## Pb4SnSeTe4 [I4mm], neutral Te monovacancy (site 1 of 4), 30-atom cell, μ_i = μ_i(pure element)
vdW-DF-cx results
remark: doubtful: it includes the strain energy of another functional's geometry
defect formation enthalpy ΔH_f: 2.25 eV

## Zr2CrTiMn2 [Cmcm]
DFT (r2SCAN) results
remark: doubtful: it includes the strain energy of another functional's geometry
energy relative to the composition-weighted average of Zr2CrMn3 and Zr2CrTi3 in their P63/mmc forms: 60.27 meV/atom

## Co6Zn2CdSi3 [Cmmm]
TM results
N(E) within ~0.4 eV of E_F: 0.544 states/eV per atom

## (001)-oriented fcc Al surface, 12.0-Å-thick slab
DFT (LDA) results
surface energy γ: 1.08 J/m2
measured: Al (Fm-3m): mean surface energy 1.08 J/m² (solid at melting point)

## Zr4NbAu3 [P4/mmm], Cd atom occupying an Au lattice site (8-fold site), 1/12 substitution
DFT (r2SCAN) results
cell length a: 3.354 angstrom
c lattice constant: 14.28 angstrom
average bond length at the dopant site (8 nearest neighbors): 3.033 angstrom
atomic volume change ΔΩ/Ω_0: 0.563 %

## Zr6PS9Te2, sheet, close pair
DFT (r2SCAN) results
EA: 4.97 eV

## ordered In0.125Ga0.375Al0.5As [Pm], neutral As monovacancy (site 6 of 8), 64-atom host supercell
hybrid DFT (HSE06) results
calculated largest spacing between adjacent energy levels near the Fermi level: 0.691 eV
calculated energy of the lowest unoccupied state relative to the highest occupied state: 0.000 eV
net magnetic moment of the simulation cell (spin only): 1 μ_B
maximum site-projected spin moment: 0.114 μ_B

## CaCrF5 [C2/c], Y substituting for Ca, 1 in 4
DFT (r2SCAN) results
remark: doubtful
substitution energy E_sub: -0.60 eV

## Cu3Au-type Pt3Sn, Cu atom occupying a Sn lattice site, 25% Cu-doped
DFT-PBEsol results
N(E) within ~0.4 eV of E_F: 0.688 states/eV per atom

## (010)-oriented ordered In0.4Al0.6P0.8Sb0.2 surface [Cm], 8.2-Å-thick slab
DFT-PBEsol results
surface energy γ: 0.72 J/m2

## Zr4CuC2N [R-3m], neutral N-on-C antisite, 32-atom cell
r2SCAN+SOC results
remark: doubtful: the cells may differ in a second way, such as a distortion that only some of them made, so their differences needn't come from the stated change
N(E) within ~0.4 eV of E_F: 0.439 states/eV per atom

## CoVO4 [C2/m]
hybrid DFT (HSE06) results
calculated band gap: 3.30 eV

## (001)-oriented K2Ag2GeS4 surface [Fddd], 20.7-Å-thick slab
HSE12s results
calculated E_g (direct): 3.103 eV

## In5AlP6 [C2], neutral P interstitial, 36-atom cell
DFT-PBEsol results
remark: doubtful: it relaxed to a cell whose proportions differ from the given one's by over 8%
net magnetic moment of the simulation cell (spin only): 1 μ_B
maximum site-projected spin moment: 0.225 μ_B

## ordered Hf1.5Zr0.5BiP [P3m1], Sc atom occupying a Zr lattice site, 1/4 substitution
DFT-PBEsol results
N(E) within ~0.4 eV of E_F: 0.393 states/eV per atom

## (100)-oriented CuBiS2 surface [Fdd2], 3.8-Å-thick slab
MACE-MPA-0 (machine-learned potential) results
surface energy γ: 0.10 J/m2

## Sr2Ca4La [P3m1], neutral Sr-on-La antisite, 28-atom host supercell
PBEsol+SOC results
N(E) within ~0.4 eV of E_F: 1.439 states/eV per atom

## Ta3B4 [Immm], Ca atom occupying a Ta lattice site (7-fold site), 1/15 substitution
DFT (r2SCAN) results
cell length a: 3.132 angstrom
b-axis lattice constant: 3.314 angstrom
c lattice constant: 14.10 angstrom
average bond length at the dopant site (7 nearest neighbors): 2.473 angstrom
atomic volume change ΔΩ/Ω_0: 1.429 %

## PtSeTe [P-3m1], neutral native Te interstitial, 24-atom cell, μ_i = μ_i(pure element)
rev-vdW-DF2 results
defect formation enthalpy ΔH_f: 2.97 eV

## Zr4Zn3Al [P4/mmm], (110) surface, 6.5 Å film
hybrid DFT (HSE06) results
N(E) within ~0.2 eV of E_F: 0.865 states/eV per atom

## ZnCdHgS3 [Cc]
Stillinger-Weber (force field) results
K_0: 68 GPa

## Rb2MnI6 [Fm-3m]
hybrid DFT (HSE06) results
calculated largest spacing between adjacent energy levels near the Fermi level: 2.433 eV
maximum site-projected spin moment: 4.210 μ_B

## Na4FeO3 [Cc], neutral Na monovacancy (site 4 of 4), 32-atom host supercell
DFT-PBEsol results
net magnetic moment of the simulation cell (spin only): 15 μ_B
maximum site-projected spin moment: 3.124 μ_B

## ordered Hf0.6Zr0.4S0.2Se1.8 [Cm], isolated sheet, 1L nanosheet
r2SCAN+D3(BJ) results
ionization potential (IP): 5.96 eV